{"compound": "SrInSe2", "space_group": "P1", "method": "r2SCAN+rVV10", "average Sr Bader charge [e]": 1.52, "average In Bader charge [e]": 0.79, "average Se Bader charge [e]": -1.15}
{"compound": "Sc3ZnN", "space_group": "R-3c", "method": "DFT (r2SCAN)", "average Sc Bader charge [e]": 1.49, "average Zn Bader charge [e]": -2.42, "average N Bader charge [e]": -2.05}
{"compound": "triclinic CdCr2(P2O7)2", "space_group": "P-1, no. 2", "method": "r2SCAN+U", "average Cd Bader charge [e]": 1.46, "average Cr Bader charge [e]": 2.01, "average P Bader charge [e]": 3.90, "average O Bader charge [e]": -1.50}
{"compound": "ZrVO4", "space_group": "I41/a", "method": "r2SCAN+U", "average Zr Bader charge [e]": 2.72, "average V Bader charge [e]": 2.19, "average O Bader charge [e]": -1.23}
{"compound": "tetragonal Fe2Zn3", "space_group": "I4/mmm, no. 139", "method": "DFT (r2SCAN)", "average Fe Bader charge [e]": 0.11, "average Zn Bader charge [e]": -0.07}
{"compound": "tetragonal Zr10VBi5", "space_group": "I422, no. 97", "method": "DFT (r2SCAN)", "average Zr Bader charge [e]": 0.86, "average V Bader charge [e]": -0.69, "average Bi Bader charge [e]": -1.58}
{"compound": "tetragonal SrFeRhGe2", "space_group": "I-4m2, no. 119", "method": "DFT (r2SCAN)", "average Sr Bader charge [e]": 1.38, "average Fe Bader charge [e]": 0.29, "average Rh Bader charge [e]": -0.74, "average Ge Bader charge [e]": -0.47}
{"compound": "monoclinic Ba3Au2Ga4", "space_group": "C2/m, no. 12", "method": "DFT (r2SCAN)", "average Ba Bader charge [e]": 1.26, "average Au Bader charge [e]": -1.12, "average Ga Bader charge [e]": -0.39}
{"compound": "Rb2VSeS2", "space_group": "C2/m", "method": "r2SCAN+rVV10", "average Rb Bader charge [e]": 0.82, "average V Bader charge [e]": 1.46, "average Se Bader charge [e]": -1.01, "average S Bader charge [e]": -1.05}
{"compound": "Mg3TiPd4", "space_group": "P4/mmm", "method": "DFT (r2SCAN)", "average Mg Bader charge [e]": 1.58, "average Ti Bader charge [e]": 1.52, "average Pd Bader charge [e]": -1.56}
{"compound": "V7Co", "space_group": "I4/mmm", "method": "DFT (r2SCAN)", "average V Bader charge [e]": 0.19, "average Co Bader charge [e]": -1.32}
{"compound": "triclinic CaFe2CmO6", "space_group": "P-1, no. 2", "method": "r2SCAN+U", "average Ca Bader charge [e]": 1.61, "average Fe Bader charge [e]": 1.93, "mean net atomic charge of curium from Bader analysis [e]": 2.14, "average O Bader charge [e]": -1.27}
{"compound": "orthorhombic Ba6Bi2Te3O18", "space_group": "Immm, no. 71", "method": "DFT (r2SCAN)", "average Ba Bader charge [e]": 1.62, "average Bi Bader charge [e]": 2.06, "average Te Bader charge [e]": 3.36, "average O Bader charge [e]": -1.33}
{"compound": "orthorhombic Ca7InN4", "space_group": "Pbam, no. 55", "method": "DFT (r2SCAN)", "average Ca Bader charge [e]": 1.37, "average In Bader charge [e]": -1.43, "average N Bader charge [e]": -2.04}
{"compound": "orthorhombic AgZn2Cl5", "space_group": "Cmcm, no. 63", "method": "r2SCAN+rVV10", "average Ag Bader charge [e]": 0.59, "average Zn Bader charge [e]": 1.17, "average Cl Bader charge [e]": -0.59}
{"compound": "tetragonal Y3MgCu2", "space_group": "P4/mmm, no. 123", "method": "DFT (r2SCAN)", "average Y Bader charge [e]": 1.35, "average Mg Bader charge [e]": -0.60, "average Cu Bader charge [e]": -1.73}